Simulation summary

[DFT-PBE] Li8SiGeO8 (Amm2), +1% uniaxial strain along [010], other dimensions held: orientationally averaged effective hole mass (harmonic average) = 2.874 m₀, strain energy = 0.315 meV per atom, σ (uniaxial, tension positive) = 1.617 GPa
[GLLB-SC] GaBN2 (P-62m) (remark: doubtful): orientationally averaged effective hole mass (harmonic average) = 1.496 m₀
[PBE+D3(BJ)] ordered W0.5Mo0.5SSe (P3m1), pressurized to 1 GPa: orientationally averaged effective hole mass (harmonic average) = 0.760 m₀
[DFT-PBE] HfZr3O8 (P-4m2), +1.6% biaxial strain in the (001) plane (remark: doubtful): orientationally averaged effective hole mass (harmonic average) = 1.428 m₀